- amorphous InGaZnO4 (cooled at 3 K/ps), In atom (neighbours O at 2.08, 2.08, 2.18, 2.18 and 2.25 Å; nearest metal Zn at 2.96 Å; 3.48 Å from the defect) at an O vacancy (charge +2; the missing O was bonded to 2 In and 1 Ga; nearest metals In at 2.5 Å, In at 2.6 Å, Ga at 2.6 Å, Ga at 3.2 Å and Zn at 3.2 Å): r²SCAN (remark: such values missed their lab check, which had only other elements; a learned potential made the glass) C_Q (e²qQ/h) of ¹¹⁵In -308 MHz, η$_Q$ 0.87
- amorphous 4:1:1 indium-gallium-zinc oxide, In atom (bonded to 4 O; 3.55 Å from the defect) at interstitial H (charge -1; as H on metal; nearest metals In at 1.8 Å, In at 2.0 Å, In at 2.4 Å, In at 3.2 Å and In at 3.6 Å): LAK on r2SCAN geometries (remark: such values missed their lab check, which had only other elements; a learned potential made the glass; the structure isn't a minimum in HSE06; usually not the lowest form at this charge; includes a lasting rearrangement of the glass) C_Q (e²qQ/h) of ¹¹⁵In -259 MHz
- amorphous In-Ga-Zn oxide (In:Ga:Zn = 2:1:1), In atom (bonded to 6 O at 2.07 to 2.33 Å), defect-free, quenched sample 2: r²SCAN (remark: such values missed their lab check, which had only other elements; a learned potential made the glass) C_Q (e²qQ/h) of ¹¹⁵In 200 MHz, η$_Q$ 0.63
- amorphous 3:1:2 indium-gallium-zinc oxide, In atom (bonded to 6 O at 2.14 to 2.29 Å), defect-free quenched configuration #6: LAK on r2SCAN geometries (remark: such values missed their lab check, which had only other elements; a learned potential made the glass) C_Q (e²qQ/h) of ¹¹⁵In 184 MHz
- amorphous 1:1:2 indium-gallium-zinc oxide, In atom (bonded to 6 O; 4.00 Å from the defect) at an O vacancy holding two H (charge +2; as one H on metal and a hydroxyl; the missing O was bonded to 3 In and 1 Zn; nearest metals Zn at 1.9 Å, In at 2.0 Å, In at 2.3 Å, In at 2.9 Å and Zn at 3.7 Å): HSE06 on r2SCAN geometries (remark: such values missed their lab check, which had only other elements; a learned potential made the glass) C_Q (e²qQ/h) of ¹¹⁵In 202 MHz
- a-InZnO (In:Zn = 1:1), In atom (bonded to 4 O; to 5 O without the defect; 2.31 Å from the defect) at an O vacancy (charge +2; the missing O was bonded to 4 In; nearest metals In at 2.1 Å, In at 2.3 Å, In at 2.3 Å, In at 2.6 Å and Zn at 3.0 Å): HSE06 on r2SCAN geometries (remark: such values missed their lab check, which had only other elements; a learned potential made the glass; the sign means little, as η is near 1) C_Q (e²qQ/h) of ¹¹⁵In 102 MHz
- amorphous 5:1:6 indium-gallium-zinc oxide, In atom (bonded to 5 O; to 6 O without the defect; 2.67 Å from the defect) at an O vacancy (charge +2; the missing O was bonded to 2 In and 2 Zn; nearest metals In at 2.5 Å, Zn at 2.6 Å, Zn at 2.6 Å, Zn at 2.6 Å and In at 2.7 Å): HSE06 on r2SCAN geometries (remark: such values missed their lab check, which had only other elements; a learned potential made the glass) C_Q (e²qQ/h) of ¹¹⁵In 303 MHz
- amorphous In-Ga-Zn oxide (In:Ga:Zn = 5:1:3), In atom (bonded to 5 O; to 4 O without the defect; 2.55 Å from the defect) at interstitial H (charge -1; as a hydroxyl; nearest metals Zn at 2.4 Å, In at 2.6 Å, Zn at 2.6 Å, In at 2.7 Å and Zn at 2.9 Å): HSE06 on r2SCAN geometries (remark: such values missed their lab check, which had only other elements; a learned potential made the glass; it may ionize in a larger cell; metals trap two of the electrons, and in HSE06 such forms are almost never as stable as charge +1; includes a lasting rearrangement of the glass) C_Q (e²qQ/h) of ¹¹⁵In 288 MHz
- a-InZnO (In:Zn = 1:3), In atom (with a share of the trapped electrons; neighbours O at 2.16, 2.20, 2.27, 2.36 and 2.44 Å; nearest metal Zn at 3.07 Å; 1.9 Å from the defect) at an O vacancy (charge 0; the missing O was bonded to 2 In and 1 Zn; nearest metals Zn at 1.6 Å, In at 1.9 Å, In at 2.3 Å, Zn at 2.7 Å and Zn at 3.1 Å): HSE06 on r2SCAN geometries (remark: such values missed their lab check, which had only other elements; a learned potential made the glass; it may ionize in a larger cell) C_Q (e²qQ/h) of ¹¹⁵In 224 MHz, η$_Q$ 0.56
- a-InGaO (In:Ga = 3:1), In atom (bonded to 6 O; 3.22 Å from the defect) at interstitial H (charge -1; as a hydroxyl; nearest metals In at 2.5 Å, In at 2.5 Å, In at 2.8 Å, In at 3.0 Å and In at 3.1 Å): HSE06 on r2SCAN geometries (remark: such values missed their lab check, which had only other elements; a learned potential made the glass; it may ionize in a larger cell; metals trap two of the electrons, and in HSE06 such forms are almost never as stable as charge +1; includes a lasting rearrangement of the glass) C_Q (e²qQ/h) of ¹¹⁵In 285 MHz
- amorphous 2:3:1 indium-gallium-zinc oxide, In atom (bonded to 6 O; 2.45 Å from the defect) at interstitial H (charge +1; as a hydroxyl; nearest metals Ga at 2.4 Å, In at 2.4 Å, Zn at 2.5 Å, Ga at 2.6 Å and Ga at 2.9 Å): HSE06 on r2SCAN geometries (remark: such values missed their lab check, which had only other elements; a learned potential made the glass) C_Q (e²qQ/h) of ¹¹⁵In -186 MHz
- a-InZnO (In:Zn = 5:1), In atom (bonded to 6 O at 2.06 to 2.33 Å), defect-free quenched configuration #2: LAK on r2SCAN geometries (remark: such values missed their lab check, which had only other elements; a learned potential made the glass) C_Q (e²qQ/h) of ¹¹⁵In 219 MHz